Computed values

We ran HSE06 on r2SCAN geometries on a Zn atom (bonded to 4 O; to 5 O without the defect; 2.59 Å from the defect) at an O vacancy holding one H (charge -1; as H on metal; the missing O was bonded to 2 In, 1 Ga and 1 Zn; nearest metals Ga at 1.7 Å, Zn at 2.6 Å, In at 2.6 Å, In at 3.0 Å and Zn at 3.4 Å) in low-density a-InGaZnO₄ model with ρ = 4.75 g·cm⁻³ (remark: such values missed their lab check; a learned potential made the glass; it may ionize in a larger cell; metals trap two of the electrons, and in HSE06 such forms are almost never as stable as charge +1; includes a lasting rearrangement of the glass; the sign means little, as η is near 1) and found that its quadrupole coupling C_Q of ⁶⁷Zn is -42.4 MHz.